Relaxed structures from a DFT study of interstitial O near the interface of SiO2 on the polar faces of Al0.25Ga0.75N

They can include metastable forms and reference structures, such as a clean host or a free molecule. Learned potentials proposed many of the starting structures, and made any amorphous part.

A periodic cell (Al20Ga59H6N75O74Si33), relaxed in r2SCAN:
267
Lattice="11.4786 0 0 -0.4415 11.4701 0 0.8757 -0.6175 24.9292" pbc="T T T"
N 2.262 8.839 0.315
N 8.507 7.156 0.455
N 5.508 7.848 0.491
N 4.647 11.112 0.471
N 9.413 4.14 0.688
N 6.248 4.882 0.737
N 3.301 5.745 0.704
N 0.172 6.449 0.7
Ga 4.134 9.28 0.665
N 1.892 0.399 0.841
N 10.763 9.555 0.849
N 7.782 10.311 0.816
N 10.382 1.12 0.933
N 7.231 1.884 0.866
N 4.136 2.699 0.939
N 1.047 3.392 0.85
Ga 8.037 5.395 1.246
Ga 10.293 7.702 1.23
Ga 6.785 0.061 1.343
Ga 3.756 0.845 1.285
Ga 11.165 4.698 1.336
Ga 1.935 7.048 1.262
Ga 7.204 8.492 1.275
Al 1.062 10.057 1.279
Ga 9.02 2.379 1.411
Ga 2.798 3.992 1.421
Al 5.034 6.195 1.358
Al 9.483 10.844 1.436
Al 0.605 1.649 1.454
Ga 5.916 3.162 1.498
O 4.443 8.776 2.443
N 8.042 5.444 3.24
N 10.275 7.717 3.212
N 7.164 8.474 3.245
N 1.088 9.985 3.2
N 6.767 0.083 3.296
N 3.724 0.881 3.27
N 0.634 1.641 3.319
N 11.176 4.69 3.284
N 5.022 6.198 3.283
N 1.976 7.038 3.263
N 9.43 10.794 3.309
N 8.982 2.401 3.353
N 5.917 3.198 3.411
N 2.808 4.017 3.357
N 4.023 9.323 3.747
Ga 1.957 0.33 3.885
Ga 10.33 1.119 3.934
Ga 4.119 2.678 3.944
Ga 1.037 3.437 3.947
Ga 9.398 4.21 3.926
Al 6.326 4.969 3.926
Al 3.274 5.764 3.916
Ga 0.164 6.478 3.88
Ga 8.514 7.219 3.896
Al 5.427 7.977 3.887
Ga 10.761 9.503 3.865
Ga 7.649 10.26 3.922
Ga 7.221 1.872 3.971
Al 2.273 8.756 4.006
Ga 4.585 11.139 4.019
N 1.943 0.34 5.834
N 6.336 4.96 5.826
N 3.237 5.764 5.825
N 5.449 7.994 5.829
N 10.77 9.515 5.817
N 10.324 1.11 5.87
N 7.199 1.833 5.909
N 4.116 2.654 5.888
N 1 3.445 5.881
N 9.449 4.211 5.876
N 0.189 6.447 5.859
N 8.535 7.241 5.854
N 2.359 8.734 5.907
N 7.618 10.305 5.883
N 4.602 11.042 5.963
Al 6.778 0.091 6.521
Ga 3.692 0.858 6.519
Ga 0.62 1.625 6.481
Ga 8.988 2.397 6.464
Ga 5.904 3.181 6.498
Ga 2.786 3.965 6.465
Al 11.186 4.694 6.462
Ga 8.087 5.46 6.525
Ga 5.026 6.235 6.527
Al 1.922 6.969 6.466
Ga 10.309 7.742 6.469
Ga 7.188 8.495 6.522
Al 4.153 9.243 6.451
Ga 1.036 10.046 6.502
Ga 9.426 10.78 6.458
N 11.189 4.667 8.348
N 6.776 0.108 8.411
N 0.655 1.579 8.427
N 8.985 2.384 8.385
N 2.817 3.918 8.402
N 1.933 6.95 8.361
N 10.286 7.772 8.42
N 4.187 9.23 8.379
N 9.445 10.768 8.398
N 3.672 0.893 8.467
N 5.873 3.224 8.456
N 8.044 5.443 8.482
N 5.068 6.238 8.524
N 7.148 8.481 8.488
N 1.066 10.103 8.458
Ga 2.388 8.761 8.925
Ga 10.316 1.103 8.988
Ga 7.218 1.911 9.043
Al 4.123 2.68 8.963
Ga 1.038 3.392 9.049
Ga 9.424 4.164 9.032
Ga 0.119 6.46 8.963
Ga 7.67 10.28 9.027
Ga 4.568 11.041 9.038
Al 1.958 0.376 9.076
Ga 3.284 5.678 9.056
Ga 8.525 7.238 9.123
Ga 10.78 9.537 9.099
Al 6.33 4.948 9.15
Al 5.431 8.006 9.163
N 4.094 2.734 10.798
N 10.309 1.12 10.895
N 9.442 4.102 10.944
N 0.157 6.489 10.886
N 2.369 8.688 10.863
N 7.705 10.291 10.944
N 1.997 0.393 11.022
N 7.265 1.917 10.992
N 1 3.31 10.996
N 3.21 5.72 11.041
N 4.541 11.025 11.03
N 6.326 4.932 11.113
N 8.546 7.242 11.065
N 10.834 9.578 11.098
Al 1.882 6.955 11.191
N 5.352 8.079 11.16
Ga 6.801 0.114 11.537
Ga 3.813 1.003 11.52
Ga 11.206 4.672 11.536
Al 0.557 1.543 11.582
Al 9.029 2.369 11.575
Ga 5.83 3.084 11.594
Ga 1.188 10.051 11.589
Ga 9.443 10.833 11.559
Ga 2.754 3.892 11.675
Ga 8.171 5.407 11.677
Ga 7.227 8.539 11.703
Al 3.952 9.336 11.663
Ga 4.983 6.216 11.814
Ga 10.338 7.74 11.765
O 5.087 1.97 13.041
O 2.682 9.755 13.108
O 11.72 0.957 13.2
H 2.794 3.776 13.193
O 6.954 -0.064 13.309
O 9.315 2.131 13.269
O 11.403 5.131 13.277
H 10.548 7.855 13.278
O 8.705 5.252 13.392
O 7.535 8.911 13.474
O 4.993 6.04 13.642
O 9.096 11.035 13.762
Si 10.302 1.081 13.98
Si 7.51 10.406 14.057
Si 10.096 5.234 14.201
Si 5.218 2.274 14.648
O 3.276 7.705 14.63
Si 3.011 9.29 14.678
O 6.394 3.417 14.772
O 4.402 10.055 14.904
Si 4.143 6.365 14.972
O 3.74 2.717 15.137
O 10.162 4.002 15.24
O 10.108 6.553 15.182
O 3.001 5.236 15.256
O 10.633 1.458 15.516
O 5.625 1.025 15.577
O 6.925 10.472 15.578
O 1.163 3.238 15.694
Si 2.7 3.746 15.82
O 1.882 9.576 15.798
O 7.758 5.593 15.896
Si 5.379 10.921 15.858
Si 11.077 2.955 16.026
Si 7.13 4.077 16.069
O 5.047 6.596 16.341
Si 8.953 6.672 16.288
O 8.632 8.268 16.515
O 10.906 9.674 16.615
O 8.142 3.012 16.749
O 5.93 4.277 17.146
Si 0.953 9.415 17.132
Si 9.467 9.403 17.335
O 4.873 10.57 17.344
O 3.007 3.762 17.386
O 10.633 3.067 17.593
O 8.61 10.755 17.623
Si 5.591 5.773 17.667
O 9.471 6.185 17.746
O 1.062 7.949 17.862
Si 9.075 2.972 18.087
O 1.412 10.559 18.209
O 6.921 6.288 18.496
Si 3.128 4.614 18.73
O 4.388 5.64 18.728
O 9.886 8.92 18.831
Si 5.363 -0.44 18.893
O 8.89 1.593 18.888
O 1.817 5.547 18.901
Si 8.433 5.788 18.927
Si 8.467 0.045 18.954
O 6.89 -0.045 19.147
O 4.473 0.907 19.098
O 8.582 4.175 19.074
Si 1.38 7.072 19.214
Si 1.666 -0.357 19.736
O 3.364 3.452 19.815
O 4.447 9.741 19.777
O 2.614 7.812 19.945
O 2.09 1.188 19.957
Si 3.571 1.871 20.064
O 11.586 6.897 20.219
Si 9.951 9.848 20.17
O 11.169 10.902 20.16
O 8.915 6.513 20.285
O 8.636 10.765 20.26
Si 3.252 9.105 20.672
O 2.121 10.256 20.769
Si 10.216 7.133 21.032
O 10.072 8.726 21.308
O 4.339 1.916 21.482
O 5.785 -0.24 22.001
O 3.59 8.64 22.2
O 10.172 6.457 22.537
Si 5.25 1.165 22.558
O 7.48 6.228 23.188
O 1.454 7.327 23.177
O 6.087 8.649 23.17
O 6.488 1.884 23.333
O 5.323 4.069 23.295
O 11.493 4.252 23.292
O 2.752 4.737 23.328
O 10.201 1.889 23.386
O 8.793 4.074 23.381
O 4.764 6.532 23.395
Ga 6.102 10.431 23.41
O 8.287 -0.577 23.471
O 1.553 0.924 23.51
O 8.74 8.308 23.539
Si 2.59 8.405 23.471
Si 9.002 6.72 23.631
O 1.944 9.903 23.592
O 10.392 10.316 23.631
O 4.135 0.647 23.695
Ga 7.033 3.668 23.726
Ga 1.176 5.581 23.668
Si 6.231 7.166 23.675
Si 10.221 3.435 23.801
Si 4.216 5.06 23.827
Ga 11.295 0.576 23.884
Si 2.716 -0.041 24.008
Si 8.907 9.831 23.978
H 8.077 1.246 24.77
H 1.944 2.759 24.754
H 11.574 9.038 24.758
H 5.095 2.136 24.855

A periodic cell (Al20Ga59H6N75O74Si33, charge -1, net moment 1 μB), relaxed in r2SCAN:
267
Lattice="11.4786 0 0 -0.4415 11.4701 0 0.8757 -0.6175 24.9292" pbc="T T T"
N 8.55 7.167 0.506
N 4.596 10.998 0.592
N 9.424 4.137 0.687
N 6.271 4.843 0.748
N 3.334 5.663 0.743
N 0.184 6.489 0.677
N 5.47 7.855 0.675
N 1.867 0.403 0.899
N 7.229 1.858 0.879
N 1.05 3.398 0.853
N 10.772 9.593 0.913
N 7.774 10.298 0.858
N 10.385 1.121 0.958
N 4.146 2.643 0.996
Ga 4.062 9.204 1.144
Ga 1.98 7.059 1.188
Ga 11.179 4.73 1.325
Ga 8.051 5.388 1.252
Ga 10.326 7.729 1.276
Ga 7.226 8.476 1.326
Ga 6.763 0.04 1.368
Ga 3.744 0.798 1.358
Ga 9.016 2.381 1.418
Al 5.048 6.125 1.39
Al 0.599 1.676 1.481
Ga 5.921 3.135 1.523
Ga 2.812 3.95 1.466
Al 9.456 10.854 1.474
Al 0.94 10.191 1.591
O 2.199 9.002 1.716
N 6.76 0.096 3.319
N 3.711 0.843 3.333
N 0.61 1.693 3.348
N 11.164 4.714 3.28
N 8.04 5.448 3.25
N 5.021 6.204 3.296
N 1.971 6.951 3.293
N 10.283 7.742 3.253
N 7.177 8.472 3.278
N 4.195 9.225 3.287
N 9.393 10.817 3.346
N 8.969 2.413 3.365
N 5.914 3.199 3.435
N 2.817 3.984 3.396
N 0.944 10.14 3.469
Al 2.36 8.797 3.695
Ga 9.399 4.218 3.929
Al 6.326 4.972 3.935
Al 3.264 5.75 3.929
Ga 0.187 6.496 3.891
Ga 8.525 7.217 3.91
Al 5.436 7.981 3.896
Ga 7.627 10.274 3.939
Ga 4.569 10.996 3.946
Ga 1.925 0.417 3.998
Ga 10.316 1.138 3.954
Ga 7.211 1.868 3.985
Ga 4.127 2.645 3.971
Ga 1.023 3.475 3.964
Ga 10.697 9.528 3.977
N 6.331 4.973 5.836
N 3.241 5.759 5.841
N 5.425 8.018 5.815
N 2.395 8.755 5.792
N 1.935 0.391 5.922
N 10.315 1.125 5.895
N 7.192 1.843 5.928
N 4.118 2.659 5.917
N 0.988 3.467 5.903
N 9.444 4.223 5.887
N 0.176 6.462 5.879
N 8.52 7.247 5.872
N 10.731 9.52 5.905
N 7.608 10.315 5.904
N 4.594 11.024 5.924
Al 1.93 7.011 6.401
Al 4.122 9.254 6.431
Ga 1.06 10.034 6.435
Al 6.755 0.093 6.507
Ga 3.709 0.856 6.519
Ga 0.601 1.655 6.518
Ga 8.977 2.412 6.473
Ga 5.9 3.194 6.505
Ga 2.78 3.972 6.472
Al 11.18 4.716 6.475
Ga 8.08 5.467 6.532
Ga 5.014 6.248 6.518
Ga 10.294 7.74 6.494
Ga 7.172 8.508 6.519
Ga 9.408 10.801 6.492
N 1.926 6.97 8.329
N 6.758 0.118 8.407
N 8.973 2.401 8.399
N 2.805 3.928 8.414
N 11.178 4.679 8.365
N 10.27 7.775 8.443
N 4.177 9.238 8.371
N 1.06 10.107 8.432
N 9.427 10.789 8.428
N 3.673 0.899 8.477
N 0.636 1.6 8.46
N 5.863 3.239 8.468
N 8.033 5.451 8.493
N 5.061 6.251 8.522
N 7.134 8.488 8.491
Ga 2.376 8.773 8.904
Ga 10.3 1.122 9.004
Ga 7.205 1.92 9.039
Al 4.114 2.691 8.96
Ga 9.414 4.178 9.043
Ga 3.271 5.699 9.035
Ga 0.12 6.475 8.954
Ga 7.65 10.29 9.022
Ga 4.557 11.042 9.033
Al 1.946 0.377 9.051
Ga 1.03 3.41 9.064
Ga 8.512 7.246 9.127
Ga 10.777 9.548 9.076
Al 6.318 4.962 9.154
Al 5.416 8.016 9.157
N 4.08 2.743 10.8
N 2.36 8.699 10.847
N 10.296 1.134 10.911
N 0.154 6.499 10.885
N 7.687 10.3 10.941
N 1.978 0.397 11.011
N 7.255 1.927 10.992
N 0.993 3.325 11.013
N 9.432 4.115 10.959
N 3.203 5.735 11.033
N 4.528 11.03 11.032
N 6.313 4.945 11.123
N 8.534 7.249 11.07
N 10.821 9.586 11.087
Al 1.876 6.968 11.179
N 5.34 8.088 11.162
Ga 6.786 0.125 11.53
Ga 3.789 1.004 11.482
Ga 11.198 4.689 11.543
Ga 9.431 10.84 11.538
Al 0.549 1.555 11.581
Al 9.015 2.381 11.584
Ga 5.82 3.095 11.59
Ga 1.172 10.052 11.563
Ga 2.748 3.91 11.676
Ga 8.159 5.418 11.686
Ga 7.215 8.546 11.695
Al 3.937 9.34 11.66
Ga 4.968 6.228 11.82
Ga 10.331 7.751 11.756
O 5.101 2.005 13.039
O 2.671 9.723 13.105
O 11.719 0.994 13.209
H 2.806 3.822 13.196
O 6.951 -0.063 13.3
O 9.296 2.146 13.28
O 11.384 5.157 13.285
H 10.539 7.866 13.271
O 8.687 5.267 13.407
O 7.548 8.915 13.463
O 4.962 6.068 13.657
O 9.1 11.049 13.754
Si 10.296 1.099 13.978
Si 7.52 10.412 14.036
Si 10.079 5.254 14.212
Si 5.221 2.303 14.64
O 3.267 7.718 14.708
Si 2.992 9.3 14.685
O 6.384 3.455 14.785
O 4.376 10.09 14.889
Si 4.133 6.371 15.006
O 3.736 2.718 15.135
O 10.159 4.02 15.249
O 10.085 6.569 15.199
O 2.999 5.234 15.299
O 10.621 1.472 15.519
O 5.654 1.052 15.55
O 6.931 10.472 15.552
O 1.159 3.243 15.707
Si 2.7 3.736 15.841
O 1.835 9.599 15.777
Si 5.391 10.946 15.813
O 7.743 5.599 15.918
Si 11.07 2.966 16.031
Si 7.123 4.084 16.092
Si 8.932 6.682 16.308
O 5.043 6.581 16.375
O 8.591 8.273 16.531
O 10.842 9.71 16.588
O 8.141 3.015 16.759
Si 0.885 9.399 17.095
O 5.928 4.264 17.178
Si 9.421 9.421 17.338
O 4.911 10.61 17.303
O 3.017 3.71 17.407
O 10.63 3.077 17.599
O 8.551 10.762 17.635
Si 5.571 5.753 17.704
O 0.93 7.892 17.748
O 9.448 6.197 17.766
Si 9.074 2.976 18.098
O 1.359 10.499 18.211
O 6.898 6.276 18.532
Si 3.096 4.578 18.749
Si 5.353 -0.385 18.84
O 1.771 5.511 18.849
O 4.36 5.6 18.755
O 9.863 8.94 18.825
O 8.904 1.597 18.901
Si 8.443 0.06 18.977
O 4.449 0.954 19.017
Si 8.418 5.79 18.952
O 8.577 4.176 19.084
Si 1.31 7.044 19.11
O 6.864 0.019 19.176
Si 1.638 -0.397 19.739
O 2.585 7.838 19.687
O 4.413 9.783 19.668
O 3.315 3.429 19.858
O 2.095 1.136 19.961
Si 3.566 1.842 20.071
O 11.562 6.894 20.179
Si 9.926 9.848 20.18
O 11.136 10.91 20.167
O 8.905 6.508 20.307
O 8.605 10.76 20.271
Si 3.235 9.066 20.505
O 2.084 10.18 20.747
Si 10.215 7.126 21.047
O 10.07 8.72 21.305
O 4.379 1.807 21.459
O 3.649 8.463 21.935
O 5.691 -0.391 22.111
Si 5.266 1.08 22.591
O 10.165 6.453 22.551
O 1.437 7.324 23
O 6.162 8.54 23.141
O 6.573 1.777 23.267
O 11.487 4.277 23.299
O 4.97 6.274 23.301
Si 2.743 8.238 23.261
O 10.287 1.877 23.378
O 5.237 3.797 23.437
O 8.779 3.977 23.36
O 2.753 4.734 23.361
O 7.527 6.196 23.401
O 1.591 0.711 23.463
Ga 6 10.273 23.534
Ga 1.18 5.621 23.64
O 8.778 8.314 23.566
O 10.342 10.324 23.646
O 7.738 10.844 23.561
Ga 7.027 3.563 23.734
Si 9.042 6.742 23.693
O 2.271 9.751 23.695
O 4.146 0.681 23.772
Si 10.233 3.421 23.795
Si 6.234 7.133 23.815
Ga 11.333 0.547 23.91
Si 4.234 4.945 23.877
Si 8.867 9.836 24.019
Si 2.788 -0.149 24.059
N 3.655 7.65 24.617
H 8.057 1.207 24.782
H 1.978 2.782 24.758
H 11.668 9.078 24.821
H 5.052 2.091 24.911

A periodic cell (Al20Ga59H6N75O74Si33, charge -2), relaxed in r2SCAN:
267
Lattice="11.4786 0 0 -0.4415 11.4701 0 0.8757 -0.6175 24.9292" pbc="T T T"
N 2.124 8.982 0.032
N 8.493 7.176 0.478
N 4.602 11.055 0.529
N 5.467 7.935 0.561
N 9.391 4.163 0.713
N 3.278 5.716 0.713
N 0.193 6.496 0.728
Ga 3.932 9.241 0.713
N 1.85 0.395 0.786
N 6.204 4.916 0.765
N 10.721 9.569 0.839
N 7.769 10.334 0.829
N 10.352 1.133 0.944
N 7.2 1.896 0.875
N 1.024 3.404 0.877
N 4.115 2.676 0.951
Al 1.053 10.032 1.222
Ga 3.716 0.818 1.294
Ga 8.004 5.413 1.267
Ga 10.292 7.714 1.264
Ga 7.189 8.519 1.294
Ga 6.754 0.064 1.36
Ga 8.993 2.393 1.426
Ga 2.786 3.983 1.441
Ga 11.159 4.732 1.353
Al 4.971 6.25 1.4
Ga 1.983 7.067 1.388
Al 0.588 1.646 1.452
Ga 5.884 3.176 1.511
Al 9.467 10.852 1.456
O 3.24 8.309 2.114
N 10.261 7.692 3.238
N 1.115 9.943 3.159
N 6.785 0.088 3.305
N 3.726 0.831 3.272
N 0.634 1.605 3.32
N 11.137 4.644 3.301
N 8.019 5.432 3.261
N 4.997 6.205 3.317
N 7.152 8.463 3.252
N 9.44 10.767 3.324
N 8.97 2.381 3.365
N 5.902 3.185 3.424
N 2.81 3.957 3.378
N 1.866 6.844 3.429
Al 2.496 8.669 3.764
Ga 1.96 0.266 3.873
Ga 10.327 1.096 3.932
Ga 1.025 3.408 3.948
Ga 9.375 4.185 3.937
Al 6.302 4.958 3.941
Ga 8.505 7.209 3.906
Ga 10.811 9.472 3.86
Ga 7.646 10.248 3.93
Ga 7.212 1.86 3.981
Ga 4.11 2.624 3.954
Al 3.242 5.708 3.969
Ga 0.117 6.42 3.954
Al 5.457 7.952 3.999
Ga 4.605 11.084 4.031
N 4.225 9.281 4.132
N 1.941 0.307 5.831
N 6.339 4.91 5.843
N 10.759 9.486 5.816
N 10.318 1.084 5.873
N 7.214 1.821 5.923
N 4.108 2.636 5.904
N 0.989 3.411 5.891
N 9.44 4.181 5.892
N 3.248 5.71 5.877
N 0.15 6.392 5.929
N 8.541 7.21 5.868
N 5.524 7.88 5.912
N 2.315 8.666 5.878
N 7.614 10.279 5.898
N 4.629 11.126 6.017
Al 4.153 9.234 6.119
Al 1.912 6.942 6.435
Ga 1.059 9.977 6.444
Ga 9.428 10.749 6.446
Al 6.787 0.085 6.535
Ga 3.686 0.842 6.524
Ga 0.619 1.585 6.466
Ga 8.989 2.375 6.469
Ga 5.9 3.143 6.504
Ga 2.776 3.928 6.477
Al 11.172 4.65 6.485
Ga 8.081 5.433 6.531
Ga 10.307 7.713 6.473
Ga 5.031 6.175 6.566
Ga 7.207 8.464 6.553
N 4.205 9.195 8.31
N 6.796 0.085 8.429
N 0.643 1.549 8.422
N 8.983 2.358 8.397
N 2.809 3.873 8.422
N 11.181 4.619 8.374
N 1.931 6.902 8.371
N 10.276 7.738 8.43
N 1.058 10.065 8.429
N 9.445 10.74 8.398
N 3.658 0.866 8.492
N 5.869 3.19 8.473
N 8.041 5.41 8.499
N 7.164 8.452 8.517
N 5.071 6.191 8.558
Ga 2.422 8.738 8.829
Ga 0.113 6.425 8.941
Al 1.936 0.328 9.033
Ga 10.311 1.073 8.979
Ga 7.217 1.881 9.049
Al 4.121 2.647 8.969
Ga 9.417 4.132 9.046
Ga 3.285 5.636 9.046
Ga 7.673 10.252 9.027
Ga 4.569 10.976 8.958
Ga 1.035 3.351 9.056
Ga 8.525 7.204 9.134
Al 5.42 7.987 9.117
Ga 10.784 9.501 9.065
Al 6.33 4.912 9.168
N 4.091 2.693 10.817
N 2.374 8.663 10.802
N 10.303 1.091 10.896
N 0.152 6.455 10.877
N 1.958 0.342 10.988
N 7.268 1.887 10.997
N 0.999 3.273 11.012
N 9.439 4.073 10.966
N 3.209 5.683 11.046
N 7.7 10.262 10.95
N 4.54 10.983 11.001
N 6.325 4.899 11.134
Al 1.886 6.93 11.1
N 8.544 7.206 11.08
N 5.353 8.047 11.148
N 10.822 9.537 11.077
Ga 3.769 0.927 11.375
Ga 6.786 0.086 11.523
Ga 11.21 4.647 11.536
Ga 1.177 9.99 11.512
Ga 9.442 10.798 11.522
Al 0.549 1.506 11.577
Al 9.024 2.337 11.581
Ga 5.835 3.052 11.614
Al 3.948 9.293 11.622
Ga 2.753 3.86 11.687
Ga 8.167 5.376 11.694
Ga 7.22 8.507 11.694
Ga 4.978 6.196 11.803
Ga 10.341 7.704 11.754
O 5.186 2.034 13.084
O 2.711 9.661 13.079
O 11.72 0.938 13.204
H 2.792 3.753 13.207
O 6.946 -0.101 13.298
O 9.315 2.113 13.28
O 11.398 5.117 13.281
H 10.558 7.833 13.265
O 8.702 5.244 13.419
O 7.544 8.882 13.469
O 4.994 6.074 13.646
O 9.093 11.02 13.795
Si 10.304 1.06 13.985
Si 7.512 10.38 14.043
Si 10.1 5.234 14.21
Si 5.279 2.317 14.671
Si 3.013 9.305 14.671
O 6.426 3.479 14.836
O 3.343 7.741 14.772
O 4.339 10.172 14.916
Si 4.181 6.37 15.001
O 3.788 2.723 15.166
O 10.115 6.559 15.191
O 10.188 4.013 15.265
O 3.026 5.244 15.264
O 10.654 1.462 15.516
O 5.717 1.076 15.603
O 6.915 10.438 15.561
O 1.197 3.234 15.694
O 1.816 9.595 15.727
Si 2.734 3.75 15.823
Si 5.395 10.96 15.848
O 7.785 5.596 15.949
Si 11.109 2.953 16.025
Si 7.172 4.082 16.138
Si 8.972 6.685 16.307
O 5.103 6.543 16.367
O 8.608 8.272 16.525
O 10.843 9.708 16.576
O 8.195 3.01 16.786
Si 0.9 9.453 17.069
O 5.994 4.253 17.246
Si 9.426 9.428 17.332
O 4.922 10.604 17.343
O 3.039 3.775 17.39
O 10.69 3.063 17.602
O 8.557 10.772 17.634
Si 5.626 5.757 17.718
O 9.506 6.217 17.765
O 1.006 7.994 17.817
Si 9.138 2.981 18.116
O 1.354 10.63 18.108
O 6.951 6.292 18.54
Si 3.125 4.64 18.73
O 1.811 5.582 18.832
O 4.402 5.645 18.758
O 9.867 8.947 18.819
Si 5.371 -0.381 18.881
O 8.958 1.604 18.924
Si 8.462 0.076 18.98
O 4.445 0.947 19.045
Si 8.476 5.809 18.951
O 8.653 4.195 19.092
O 6.882 0.067 19.172
Si 1.366 7.106 19.158
Si 1.635 -0.314 19.649
O 4.472 9.788 19.748
O 3.327 3.482 19.827
O 2.643 7.843 19.808
O 2.072 1.221 19.91
Si 3.557 1.896 20.045
O 11.139 10.953 20.091
O 11.599 6.923 20.196
Si 9.949 9.87 20.163
O 8.946 6.548 20.297
O 8.613 10.761 20.27
Si 3.246 9.129 20.583
O 2.098 10.262 20.62
Si 10.249 7.161 21.056
O 10.121 8.76 21.299
O 4.357 1.908 21.438
O 5.756 -0.246 22.049
O 3.521 8.656 22.101
O 10.149 6.479 22.544
Si 5.241 1.18 22.566
O 1.313 7.41 23.036
O 6.128 8.639 23.082
O 6.477 1.919 23.319
O 5.278 4.081 23.286
O 2.728 4.833 23.303
O 7.468 6.256 23.267
Si 2.442 8.523 23.335
O 1.817 10.053 23.339
O 10.191 1.95 23.382
O 8.765 4.106 23.408
O 11.472 4.334 23.352
O 4.779 6.549 23.444
O 8.212 -0.566 23.517
O 1.514 1.049 23.544
O 8.766 8.341 23.543
Ga 6.031 10.386 23.468
O 10.334 10.388 23.595
O 4.091 0.712 23.677
Ga 1.17 5.69 23.694
Si 8.996 6.751 23.661
Si 6.219 7.212 23.734
Si 10.205 3.488 23.83
Ga 6.992 3.713 23.754
Ga 11.265 0.628 23.902
Si 4.19 5.089 23.852
Si 2.66 0.016 23.959
Si 8.873 9.87 23.992
H 11.52 9.025 24.747
H 8.045 1.258 24.778
H 1.919 2.766 24.781
H 5.063 2.119 24.868
